Calculated properties

crystal, space group, system, method, result
orthorhombic GeTe4Zr, "Cmc21, no. 36", T = 300 K, r2SCAN+rVV10, cubic-to-harmonic force ratio in percent at classical thermal displacements 19; percentage share of four-phonon interactions in the scattering of heat-conducting phonons 5; off-diagonal contribution to lattice thermal conductivity in percent 1
B19 IrW, -, T = 300 K, r2SCAN, cubic-to-harmonic force ratio in percent at classical thermal displacements 12; percentage share of four-phonon interactions in the scattering of heat-conducting phonons 20; off-diagonal contribution to lattice thermal conductivity in percent 0.00
cubic N7OTi8, "Fm-3m, no. 225", T = 300 K, r2SCAN, cubic-to-harmonic force ratio in percent at classical thermal displacements 14; percentage share of four-phonon interactions in the scattering of heat-conducting phonons 6
beta-B2HfO5, -, T = 300 K, r2SCAN, cubic-to-harmonic force ratio in percent at classical thermal displacements 10; percentage share of four-phonon interactions in the scattering of heat-conducting phonons 2; off-diagonal contribution to lattice thermal conductivity in percent 4
tetragonal Ba2Ca2Cu3HgO8, "P4/mmm, no. 123", T = 600 K, r2SCAN, cubic-to-harmonic force ratio in percent at classical thermal displacements 29; percentage share of four-phonon interactions in the scattering of heat-conducting phonons 17; off-diagonal contribution to lattice thermal conductivity in percent 22
monoclinic ClDyO3Ti, "C2/m, no. 12", T = 300 K, r2SCAN, cubic-to-harmonic force ratio in percent at classical thermal displacements 15; percentage share of four-phonon interactions in the scattering of heat-conducting phonons 7; off-diagonal contribution to lattice thermal conductivity in percent 10
rhombohedral Ba3MnS6U, "R-3c, no. 167", T = 600 K, r2SCAN+rVV10, cubic-to-harmonic force ratio in percent at classical thermal displacements 25; percentage share of four-phonon interactions in the scattering of heat-conducting phonons 7; off-diagonal contribution to lattice thermal conductivity in percent 22
Ca6TeSe5, C2/m, at 600 K, r2SCAN+rVV10, cubic-to-harmonic force ratio in percent at classical thermal displacements 26; percentage share of four-phonon interactions in the scattering of heat-conducting phonons 14
cubic Ba2O6WZn, "Fm-3m, no. 225", T = 600 K, r2SCAN, cubic-to-harmonic force ratio in percent at classical thermal displacements 22; percentage share of four-phonon interactions in the scattering of heat-conducting phonons 19; off-diagonal contribution to lattice thermal conductivity in percent 20
trigonal GeO6SrW, "P312, no. 149", T = 600 K, r2SCAN, cubic-to-harmonic force ratio in percent at classical thermal displacements 20; percentage share of four-phonon interactions in the scattering of heat-conducting phonons 12; off-diagonal contribution to lattice thermal conductivity in percent 22
rhombohedral FeO6ScSr3, "R-3c, no. 167", T = 300 K, r2SCAN+U, cubic-to-harmonic force ratio in percent at classical thermal displacements 14; percentage share of four-phonon interactions in the scattering of heat-conducting phonons 7; off-diagonal contribution to lattice thermal conductivity in percent 12
monoclinic BiInO4, "P2/c, no. 13", T = 600 K, r2SCAN, cubic-to-harmonic force ratio in percent at classical thermal displacements 22; percentage share of four-phonon interactions in the scattering of heat-conducting phonons 8; off-diagonal contribution to lattice thermal conductivity in percent 7